Calculated properties

Ag8Cd4Si4Te7Se8S in P1 by r2SCAN+rVV10 -> net magnetization 0.00 μB/atom
Cu-Au compound Cu7Au5 in P4/mmm by DFT-r2SCAN -> net magnetization 0.00 μB/atom
cesium cadmium gold sulfide CsCdAuS2 in Cmme by r2SCAN+rVV10 -> net magnetization 0.00 μB/atom
Ag16Be7Ge8VS32 in C2 by r2SCANh -> net magnetization 0.05 μB/atom
barium iron arsenide BaFe3As3 in P21/m by DFT-r2SCAN (remark: the magnetic order is undecided) -> net magnetization 1.10 μB/atom
Mn-Pd-Bi compound MnPd6Bi in P4/mmm by DFT-r2SCAN (remark: the magnetic order is undecided) -> net magnetization 0.61 μB/atom
BiSbSe3 in R3m by HSE06+D3 -> net magnetization 0.00 μB/atom
lithium tin fluoride LiSnF5 in C2/c by DFT-r2SCAN -> net magnetization 0.00 μB/atom
Co-Ni compound Co3Ni8 in C2/m by DFT-r2SCAN -> net magnetization 1.03 μB/atom
lithium zirconium antimonide LiZrSb in P4/nmm by DFT-r2SCAN -> net magnetization 0.00 μB/atom
sodium erbium lutetium bromide Na24Er7LuBr48 in P-1 by r2SCAN+rVV10 (remark: 4f moments left out) -> net magnetization 0.00 μB/atom
BaSrAu2Bi2 in P-3m1 by r2SCAN+rVV10 -> net magnetization 0.00 μB/atom